We ran GGA-PBEsol on tin incorporated on the phosphorus sublattice (Sn<sub>P</sub>) in BaNi<sub>2</sub>P<sub>2</sub>O<sub>8</sub> [R-3] (1 in 8) (remark: not the ground state) and found that its cell length a is 4.813 Å, its lattice parameter c is 23.45 Å, its average distance from the impurity site to the 4 nearest atoms is 1.962 Å and its volume change per atom is 2.733 %.
When La substituting for Ti in TiCr2 [Fd-3m] (1 in 8) is calculated with GGA-PBEsol, the substitution energy is 3.43 eV.
When a neutral Ni vacancy (next to 2 Ni, 2 Pd and 6 Si) in PdNi7Ge2Si6 [Pm] (32-atom cell) is calculated with r2SCAN meta-GGA, the mean density of states in a window of roughly ±0.4 eV centred on E<sub>F</sub> is 0.293 states/eV per atom.
We ran r2SCAN meta-GGA on Nb<sub>3</sub>MoWAl [Cm] and found that its mean density of states in a window of roughly ±0.4 eV centred on E<sub>F</sub> is 0.791 states/eV per atom and its ΔE<sub>mix</sub> vs. C2/m Mo<sub>4</sub>WAl and C2/m Nb<sub>4</sub>WAl is 2.733 meV atom⁻¹.
When Fr<sub>2</sub>Te<sub>3</sub> [Cmc2<sub>1</sub>] is calculated with r2SCAN meta-GGA, the hole conductivity effective mass (directional harmonic mean) is 1.423 m0.
When scandium incorporated on the hafnium sublattice (Sc<sub>Hf</sub>) in HfS<sub>3</sub> (hafnium trisulfide) [P2<sub>1</sub>/m] (1 in 8) is calculated with SCAN (remark: doubtful: it includes the strain energy of another functional's geometry), the substitution energy is 0.84 eV.
We ran PET-OMat-S (machine-learned potential) on LaPtSiGe [Amm2] and found that its V/N is 20.6 Å^3/atom.
When cadmium incorporated on the palladium sublattice (Cd<sub>Pd</sub>) (12-fold site) in SrPd<sub>3</sub>P [C2/m] (1 in 18) is calculated with WC (remark: doubtful: it includes the strain energy of another functional's geometry), the substitution energy is 0.74 eV.
When scandium incorporated on the zirconium sublattice (Sc<sub>Zr</sub>) (site 1 of 2) in Zr<sub>4</sub>C<sub>2</sub>SbS [P-6m2] (1 in 16) is calculated with MS-B86bl (remark: doubtful: it includes the strain energy of another functional's geometry), the substitution energy is -0.01 eV.
When the (001) surface of Ca2LaSbO6 [P21/c] (16.5 Å film) is calculated with HISS+SOC (remark: doubtful: the cells may differ in a second way, such as a distortion that only some of them made, so their differences needn't come from the stated change), the valence band maximum below the vacuum level is 5.95 eV.
When a Pt<sub>3</sub>CuAl<sub>6</sub>(11-20) slab [P3m1] (4.2 Å film) is calculated with r2SCAN+SOC, the electron work function is 4.73 eV.
When a neutral vacant titanium site (Va<sub>Ti</sub>) in TiV<sub>3</sub> [Fm-3m] (32-atom cell) is calculated with GGA-PBEsol, the mean density of states in a window of roughly ±0.4 eV centred on E<sub>F</sub> is 1.618 states/eV per atom.